Calculated properties

We ran r2SCAN on r2SCAN+rVV10 geometries on a C atom (bonded to 3 H and C) of intact adsorbed acetic acid on bare monoclinic-phase HfO2 (001) substrate (surface concentration Γ = 0.95 nm⁻²) (remark: the surface is metastable, as it has a lower form; at best metastable, as a reacted form is lower; a bond of the surface opens) and found that its ground-state QTAIM charge of C is 0.04 e, its QTAIM charge of C in the presence of the core hole, including the hole's charge is -1.07 e and its Bader electrons gained by the adsorbate upon core-hole creation (overestimates the charge transfer) is 0.21. We ran HISS on V_O–2H complex near the interface of a-SiO2 on a-InGaZnO4 (z = 6.4 Å into amorphous InGaZnO4, with z = 0 at interface 1) (remark: one site in one model; the glass itself may hold the carrier; the passivant doesn't stay bonded at the defect; includes a wider rearrangement of the stack; an unsure charge correction; its depth differs with its charge; the same calculation in HSE06 missed its lab check) and found that its +4/+2 trap level above the valence band edge of amorphous InGaZnO4 is 3.42 eV. When aqueous Si–O hydrolysis (cluster: Si(OH)F2-OSiH3, model for: SiO2, reagent: H2O, assisting species: H3PO4) (with 3 extra explicit water molecules and 1 M etchant, via an associative route) is calculated with LC-ωPBE-D3(BJ)/SMD//B3LYP-D4 (remark: this method missed its lab check), the free energy of the pre-reaction complex with respect to the isolated reactants at 25 °C is 10.9 kJ mol⁻¹, the Gibbs free energy of the first transition state (Si-O bond formation) relative to the separated reactants at 25 °C is 40.2 kJ mol⁻¹, the relative free energy ΔG of the adduct IM1 at 25 °C (separated reactants taken as zero) is 32.4 kJ mol⁻¹, the ΔG of TS2 vs. separated reactants (H transfer, 25 °C) is 38.8 kJ mol⁻¹, the G_rel of intermediate 2 (adduct, 25 °C, reference: reactants at infinite separation) is 34.2 kJ mol⁻¹ and the Gibbs free energy change for forming the third intermediate (adduct) from the isolated reactants at 25 °C is 37.1 kJ mol⁻¹. We ran HSE06-D3//r2SCAN+rVV10 on HCl adsorbed on 4H-SiC(0001) with monolayer OH termination of the top Si atoms (molecular adsorption, coverage 1.02 nm⁻²) (remark: not checked against measurements; an idealized termination) and found that its ΔE_ads (negative means binding) is -0.33 eV. When an isolated neutral P–Hg atom pair (lowest electronic state found, relative to the separated-atom limit) is calculated with scalar-relativistic PBE0 (remark: not checked against measurements), the interaction energy at a separation of 1.2 Å is 56.40 eV, the interaction energy at a separation of 1.3 Å is 36.77 eV, the interaction energy at a separation of 1.4 Å is 24.00 eV, the interaction energy at a separation of 1.5 Å is 15.58 eV, the interaction energy at a separation of 1.6 Å is 9.989 eV and the interaction energy at a separation of 1.8 Å is 3.902 eV. We ran PBEsol on r2SCAN geometries on an extra In atom in amorphous SiO2 of low density (charge +1, Fermi level at mid-gap, mean over cells' lowest sites) (remark: not checked against measurements; the glass is a bond-switching model) and found that its heat of solution relative to bulk In is 0.66 eV and its incorporation energy relative to an isolated In atom is -2.06 eV. When a Ga atom (neighbours O at 1.81, 1.85, 1.86 and 1.87 Å; nearest metal Zn at 2.99 Å; 2.36 Å from the defect) at interstitial H (charge +1; as a hydroxyl; nearest metals Ga at 2.4 Å, Zn at 2.4 Å, In at 3.1 Å, Ga at 3.3 Å and Ga at 3.3 Å) in amorphous InGaZnO4 with a low mass density of 5.24 g cm⁻³ is calculated with LAK on r2SCAN geometries (remark: such values missed their lab check; a learned potential made the glass), the ⁷¹Ga quadrupole coupling C_Q (eQV_zz/h) is -14.4 MHz and the quadrupolar asymmetry parameter ηQ is 0.75. We ran HSE06 on r2SCAN+rVV10 geometries on monoclinic (P21/c) ZrO2 with Ge on 6.25% of the cation sites (clamped to the polar phase's (001) plane at +1% biaxial strain, in its own lowest orientation, one quasi-random Zr30Ge2O64 cell) (remark: not checked against measurements) and found that its highest occupied energy level vs. that of the ferroelectric Pca2_1 film, aligned on the anions is 0.02 eV and its lowest unoccupied level relative to that of the polar Pca21 film, aligned at the anions is -0.21 eV. When the gas-phase reaction Sb(OSiMe3)3 → Sb(OSiMe3)2 + OSiMe3 is calculated with PBE0-D3(BJ) (remark: not checked against measurements), the bond dissociation enthalpy, ΔH_298 is 388.4 kJ mol⁻¹ and the ΔS(298 K, 1 bar) for the reaction is 214 J/(mol K). When IrH(PF3)* → IrH* + PF3* on Ir(111) is calculated with rev-vdW-DF2 (remark: an earlier saddle may be higher), the length of the breaking Ir-P bond in the transition state is 4.18 Å, the TS imaginary mode frequency with a frozen slab (absolute value) is 28 cm^-1, the q_ads(TS), net Bader charge is -0.05 e and the zero-point energy correction to the forward activation energy is -0.04 eV. We ran binary-encounter-Bethe (BEB) theory on Hartree-Fock orbitals with an ωB97M-V threshold on gaseous PCl2(NCO) (name: dichloro(isocyanato)phosphine) (remark: not checked against measurements) and found that its k_ion (Maxwellian electrons, kBT = 2 eV) is 1.9e-16 m³/s, its k_ion (Maxwellian electrons, kBT = 3 eV) is 1.8e-15 m³/s, its k_ion (Maxwellian electrons, kBT = 5 eV) is 1.3e-14 m³/s and its k_ion (Maxwellian electrons, kBT = 10 eV) is 7.7e-14 m³/s. When gaseous Si(NH2) (name: amidosilicon) is calculated with ωB97M-V without VV10//ωB97X-D3(BJ) (remark: not checked against measurements), the mean static electronic polarizability ⟨α⟩ is 7.21 Å3. We ran HSE06-D3(BJ)//r2SCAN+rVV10 on the etch step (*Si)2(*SiH)Si(OH) + HF(g) → (*Si)2(*SiH)SiF + H2O(g) (HF replacing OH) on silicon (100)-(2×1) whose dimers each hold one OH and one hydrogen, with all OH on the same side of the row (cell area 1.18 nm²) (remark: not checked against measurements) and found that its ΔE_ads before reaction (negative if bound) is -0.69 eV, its energy of reaction between the separated reactants and the separated products is -0.30 eV, its ΔE from separated reactants to adsorbed products, prior to desorption is -0.67 eV and its ΔE_des of the gaseous product is 0.37 eV. We ran r2SCAN+rVV10 on a free-standing (001) slab of polar orthorhombic (Pca21) Hf0.5Zr0.5O2 with 6 cation layers (polar axis c, Hf and Zr in alternate planes, 1×2 cell, with 2 × (OH⁻ added on the positive face and H⁺ added on the negative face), doped with 1 Si for Hf per 53 Å² cell, dopants in the outermost cation layer at the polarization's negative face) (remark: not checked against measurements; includes a lasting rearrangement of the host) and found that its dissolution energy of SiO2 (α-cristobalite) with formation of monoclinic HfO2 is -0.679 eV per Si. When an In atom (neighbours O at 2.08, 2.09, 2.12, 2.17 and 2.22 Å; nearest metal Zn at 3.02 Å; 2.47 Å from the defect) at an O vacancy (charge +2; the missing O was bonded to 2 In and 2 Ga; nearest metals In at 2.2 Å, In at 2.5 Å, Ga at 2.5 Å, Ga at 2.6 Å and In at 3.0 Å) in amorphous In-Ga-Zn-O (In:Ga:Zn = 2:1:1) is calculated with r²SCAN (remark: not checked against measurements; a learned potential made the glass; includes a lasting rearrangement of the glass; without the cell's charged background, about 0.2 eV higher per unit of positive charge; with the core hole its sign may differ), the initial-state In 1s core-level binding energy shift relative to the In average in the defect-free film is 0.18 eV and the In 1s binding energy shift in the initial-state approximation, relative to the same atom without the defect is 0.49 eV. We ran PBE0-D3(BJ) on gaseous Cr(CO)5(NCMe) (NCMe: acetonitrile) and found that its total dipole moment is 7.56 D, its HOMO eigenvalue is -6.28 eV, its calculated H-L gap is 5.08 eV, its zero-point vibrational energy is 238.0 kJ mol⁻¹, its S⦵(298 K) is 515 J/(mol K) and its harmonic vibrational frequency of the most intense IR band is 2067 cm^-1.